First-principles data

Within transition-state theory on r2SCAN+rVV10, the reaction Ru(tmm)(CO)3 → C7H5O3Ru* + H* (by C-H scission; Ru(tmm)(CO)3 = tricarbonyl(trimethylenemethane)ruthenium) at a full inhibitor layer of pivalic acid (bound by tBuCOOH → C5H9O2* + ½ H2; 3.8 per nm²) on bare (0001) face of ruthenium (1.57 nm² cell, gas at 10 Pa) (remark: not checked against measurements; from a constrained structure, not a true saddle; the inhibitors move aside, over an unknown barrier; the top may be a constrained point on the way into the layer; with estimated vibrations) is found to have an Arrhenius activation energy of the surface reaction starting from the adsorbed state at 250 °C of 1.66 eV, a log10 of the frequency factor for reaction of the adsorbed molecule in s⁻¹ at 250 °C of 12.1, a log10 of the forward rate constant from the adsorbed state (s⁻¹) at 250 °C of -4.0, a log10 of the rate constant of the reverse reaction in s⁻¹ at 250 °C of -0.6 and a log10 of the reactive sticking coefficient at 250 °C of -16.7.

Within transition-state theory on r2SCAN+rVV10, the reaction O-H* + Ru(tmm)(CO)3 → O-Ru(CO)3(tmm·H)* (Ru(tmm)(CO)3 = tricarbonyl(trimethylenemethane)ruthenium) at a full inhibitor layer of (tert-butyl)(dimethylamino)dimethylsilane (bound by SiMe2(tBu)(NMe2) + H* → SiC6H15* + C2H7N; 2.1 per nm²), less one molecule per cell, on a-SiO2 with a surface OH coverage of 4.1 per nm² (1.45 nm² cell, gas at 10 Pa) (remark: not checked against measurements; from a constrained structure, not a true saddle; one patch of a glass that a learned potential made; the slab has a lower form; with estimated vibrations) is found to have an Arrhenius activation energy of the surface reaction starting from the adsorbed state at 250 °C of 1.07 eV, a log10 of the frequency factor for reaction of the adsorbed molecule in s⁻¹ at 250 °C of 11.9, a log10 of the forward rate constant from the adsorbed state (s⁻¹) at 250 °C of 1.6, a log10 of the rate constant of the reverse reaction in s⁻¹ at 250 °C of 4.3 and a log10 of the forward turnover frequency in s⁻¹ at 250 °C, neglecting the reverse reaction of -6.5.

Within transition-state theory on r2SCAN+rVV10, the reaction [C2H3O2]* + Ru(EtCp)2 → EtCp* + [C2H3O2]Ru(EtCp)* (Ru(EtCp)2 = bis(ethylcyclopentadienyl)ruthenium) at a full inhibitor layer of acetic acid (bound by AcOH + OH* → C2H3O2* + H2O; 5.4 per nm²) on a-Al2O3 with a surface OH coverage of 7.2 per nm² (1.11 nm² cell, gas at 10 Pa) (remark: not checked against measurements; crowded by its periodic images; from a constrained structure, not a true saddle; one patch of a glass that a learned potential made; the reference layer relaxed to a lower form; the slab has a lower form; with estimated vibrations) is found to have an Arrhenius activation energy of the surface reaction starting from the adsorbed state at 250 °C of 5.13 eV, a log10 of the frequency factor for reaction of the adsorbed molecule in s⁻¹ at 250 °C of 11.9 and a log10 of the forward rate constant from the adsorbed state (s⁻¹) at 250 °C of -37.6.

The reaction Mo(NMe2)4 → Mo(NMe2)3* + NMe2* (Mo(NMe2)4 = tetrakis(dimethylamido)molybdenum) on bare Mo(110) (1.12 nm² cell, gas at 10 Pa) was studied in transition-state theory on rev-vdW-DF2//r2SCAN+rVV10 (remark: this method missed its lab check on sticking probabilities; a higher saddle may lie on the way; other bonds change too; the adsorbed molecule has a nearly broken bond), where its Arrhenius activation energy of the surface reaction starting from the adsorbed state at 250 °C equals 0.05 eV and its log10 of the forward rate constant from the adsorbed state (s⁻¹) at 250 °C equals 12.5.

The reaction O-H* + TiCl4 → O-TiCl3* + HCl on TiN(111) with θ(O) = 1 at the next N sites and θ(H) = 1/3 on top of the O (0.93 nm² cell, gas at 10 Pa) was studied in transition-state theory on optB88-vdW//r2SCAN+rVV10 (remark: r2SCAN+rVV10 missed its lab check on sticking probabilities; a structure isn't fully relaxed), where its Arrhenius activation energy of the surface reaction starting from the adsorbed state at 250 °C equals 0.44 eV, its log10 of the forward rate constant from the adsorbed state (s⁻¹) at 250 °C equals 9.6, its log10 of the rate constant of the reverse reaction in s⁻¹ at 250 °C equals 9.3 and its log10 of the reactive sticking coefficient at 250 °C equals -0.2.

Within transition-state theory on rev-vdW-DF2//r2SCAN+rVV10, the reaction Ru(tmm)(CO)3 → Ru(tmm)(CO)2* + CO (Ru(tmm)(CO)3 = tricarbonyl(trimethylenemethane)ruthenium) at a full inhibitor layer of (dimethylamino)trimethylsilane (bound by SiMe3(NMe2) + H* → SiC3H9* + C2H7N; 2.7 per nm²) on amorphous MoO3 with 4.1 OH per nm² (a model of molybdenum's native oxide) (1.46 nm² cell, gas at 10 Pa) (remark: not checked against measurements; one patch of a glass that a learned potential made; with estimated vibrations) is found to have an Arrhenius activation energy of the surface reaction starting from the adsorbed state at 250 °C of 2.03 eV, a log10 of the forward rate constant from the adsorbed state (s⁻¹) at 250 °C of -6.1, a log10 of the rate constant of the reverse reaction in s⁻¹ at 250 °C of 10.4, an Ea for desorption of the gaseous product (Arrhenius, 250 °C) of 0.16 eV, a log10 k_des (k_des in s⁻¹) for the gaseous product at 250 °C of 12.4 and a log10 of the reactive sticking coefficient at 250 °C of -20.7.

Within transition-state theory on rev-vdW-DF2//r2SCAN+rVV10, the reaction [C4H9S]* + MoCl5 → Cl* + [C4H9S]MoCl4 at a full inhibitor layer of butanethiol (bound by BuSH → C4H9S* + ½ H2; 6.1 per nm²), less one molecule per cell, on bare (111) face of copper (1.48 nm² cell, gas at 10 Pa) (remark: not checked against measurements; each molecule is taken to wait as the bound ion; from a constrained structure, not a true saddle; the adsorbed precursor is ionized, so this holds only at about one per cell; the top may be a constrained point on the way into the layer; with estimated vibrations) is found to have an Arrhenius activation energy of the surface reaction starting from the adsorbed state at 400 °C of 0.64 eV and a log10 of the forward rate constant from the adsorbed state (s⁻¹) at 400 °C of 7.4.

Within transition-state theory on rev-vdW-DF2//r2SCAN+rVV10, the reaction N-H* + Si(nPr)Cl3 → N-Si(nPr)Cl2* + HCl (Si(nPr)Cl3 = trichloro(propyl)silane) on amorphous Si3N4 with 4.3 NH2 and 4.3 NH per nm² (1.16 nm² cell, gas at 10 Pa) (remark: this method missed its lab check on sticking probabilities; its edge-sharing tetrahedra may be unusually reactive; one patch of a glass that a learned potential made; the slab has a lower form) is found to have an Arrhenius activation energy of the surface reaction starting from the adsorbed state at 250 °C of 0.52 eV, a log10 of the forward rate constant from the adsorbed state (s⁻¹) at 250 °C of 5.5, a log10 of the rate constant of the reverse reaction in s⁻¹ at 250 °C of 8.9 and a log10 of the reactive sticking coefficient at 250 °C of -7.2.

The reaction Ru(chd)(CO)3 → Ru(chd)(CO)2* + CO* (Ru(chd)(CO)3 = tricarbonyl(1,3-cyclohexadiene)ruthenium) on bare W(110) (1.13 nm² cell, gas at 10 Pa) was studied in transition-state theory on rev-vdW-DF2//r2SCAN+rVV10 (remark: this method missed its lab check on sticking probabilities), where its Arrhenius activation energy of the surface reaction starting from the adsorbed state at 250 °C equals 0.42 eV, its log10 of the forward rate constant from the adsorbed state (s⁻¹) at 250 °C equals 9.2, its log10 of the rate constant of the reverse reaction in s⁻¹ at 250 °C equals 6.8 and its log10 of the forward turnover frequency in s⁻¹ at 250 °C, neglecting the reverse reaction equals 4.2.

The reaction O-H* + HfI4 → O-HfI3* + HI at a full inhibitor layer of (dimethylamino)trimethylsilane (bound by SiMe3(NMe2) + H* → SiC3H9* + C2H7N; 2.5 per nm²), less one molecule per cell, on a-HfO2 with a surface OH coverage of 6.7 per nm² (1.19 nm² cell, gas at 10 Pa) was studied in transition-state theory on optB88-vdW//r2SCAN+rVV10 (remark: not checked against measurements; a higher saddle may lie on the way; a lower path may exist; from a constrained structure, not a true saddle; one patch of a glass that a learned potential made; the rate leaves out the wait in a deeper state, so may be far too fast; the top may be a constrained point on the way into the layer; with estimated vibrations), where its Arrhenius activation energy of the surface reaction starting from the adsorbed state at 250 °C equals 0.67 eV, its log10 of the forward rate constant from the adsorbed state (s⁻¹) at 250 °C equals 7.0, its log10 of the rate constant of the reverse reaction in s⁻¹ at 250 °C equals -1.2 and its log10 of the reactive sticking coefficient at 250 °C equals -0.8.

The reaction [C4H9O3P]H* + Ru(EtCp)2 → [C4H9O3P]Ru(EtCp)* + EtCpH (Ru(EtCp)2 = bis(ethylcyclopentadienyl)ruthenium) at a full inhibitor layer of butylphosphonic acid (bound by BuPO3H2 + H* → PC4H10O3* + H2; 5.1 per nm²), less one molecule per cell, on H-passivated Si(100)-2×1 with each dimer atom bonded to one H (1.18 nm² cell, gas at 10 Pa) was studied in transition-state theory on r2SCAN+rVV10 (remark: not checked against measurements; a higher saddle may lie on the way; with estimated vibrations), where its Arrhenius activation energy of the surface reaction starting from the adsorbed state at 250 °C equals 4.00 eV, its log10 of the frequency factor for reaction of the adsorbed molecule in s⁻¹ at 250 °C equals 11.1, its log10 of the forward rate constant from the adsorbed state (s⁻¹) at 250 °C equals -27.5, its log10 of the rate constant of the reverse reaction in s⁻¹ at 250 °C equals -1.4 and its log10 of the reactive sticking coefficient at 250 °C equals -39.4.

Within transition-state theory on optB88-vdW//r2SCAN+rVV10, the reaction HfCl4 → HfCl3* + Cl* at a full inhibitor layer of (dimethylamino)trimethylsilane (bound by SiMe3(NMe2) → SiC5H14N* + ½ H2; 2.0 per nm²), less one molecule per cell, on bare (0001) face of cobalt (1.47 nm² cell, gas at 10 Pa) (remark: not checked against measurements; from a constrained structure, not a true saddle; with estimated vibrations) is found to have an Arrhenius activation energy of the surface reaction starting from the adsorbed state at 250 °C of 0.16 eV, a log10 of the forward rate constant from the adsorbed state (s⁻¹) at 250 °C of 11.6, a log10 of the rate constant of the reverse reaction in s⁻¹ at 250 °C of 11.9 and a log10 of the forward turnover frequency in s⁻¹ at 250 °C, neglecting the reverse reaction of 4.1.

Within transition-state theory on rev-vdW-DF2//r2SCAN+rVV10, the reaction O-H* + Hf(NMe2)4 → O-Hf(NMe2)3* + HNMe2 (Hf(NMe2)4 = tetrakis(dimethylamido)hafnium) at a full inhibitor layer of ethanol (bound by EtOH + OH* → C2H5O* + H2O; 5.6 per nm²), less one molecule per cell, on Cu2O(100) with bridging OH at an areal density of 5.6/nm², standing in for copper's native oxide (1.43 nm² cell, gas at 10 Pa) (remark: not checked against measurements; with estimated vibrations) is found to have an Arrhenius activation energy of the surface reaction starting from the adsorbed state at 250 °C of 1.21 eV, a log10 of the forward rate constant from the adsorbed state (s⁻¹) at 250 °C of -2.8, a log10 of the rate constant of the reverse reaction in s⁻¹ at 250 °C of 8.7 and a log10 of the reactive sticking coefficient at 250 °C of -17.6.

Within transition-state theory on r2SCAN+rVV10, the reaction Ru(tmm)(CO)3 → Ru(tmm)(CO)2* + CO (Ru(tmm)(CO)3 = tricarbonyl(trimethylenemethane)ruthenium) at a full inhibitor layer of butanal (bound by butanal + H* → C4H9O*; 3.0 per nm²), less one molecule per cell, on hydroxylated m-ZrO2(-111) with 4.5 × 10¹⁴ bridging OH/cm² (1.33 nm² cell, gas at 10 Pa) (remark: not checked against measurements; with estimated vibrations) is found to have an Arrhenius activation energy of the surface reaction starting from the adsorbed state at 250 °C of 1.90 eV, a log10 of the frequency factor for reaction of the adsorbed molecule in s⁻¹ at 250 °C of 13.1, a log10 of the forward rate constant from the adsorbed state (s⁻¹) at 250 °C of -5.2, a log10 of the rate constant of the reverse reaction in s⁻¹ at 250 °C of 10.8 and a log10 of the reactive sticking coefficient at 250 °C of -14.6.

Within transition-state theory on optB88-vdW//r2SCAN+rVV10, the reaction O-H* + Ru(EtCp)2 → O-Ru(EtCp)* + EtCpH (Ru(EtCp)2 = bis(ethylcyclopentadienyl)ruthenium) at a full inhibitor layer of aniline (bound by aniline + OH* → C6H6N* + H2O; 2.7 per nm²), less one molecule per cell, on a-TiO2 with a surface OH coverage of 4.1 per nm² (1.46 nm² cell, gas at 10 Pa) (remark: not checked against measurements; an unconfirmed saddle; one patch of a glass that a learned potential made; with estimated vibrations) is found to have an Arrhenius activation energy of the surface reaction starting from the adsorbed state at 250 °C of 1.69 eV, a log10 of the forward rate constant from the adsorbed state (s⁻¹) at 250 °C of -2.2, a log10 of the rate constant of the reverse reaction in s⁻¹ at 250 °C of 3.8 and a log10 of the reactive sticking coefficient at 250 °C of -8.1.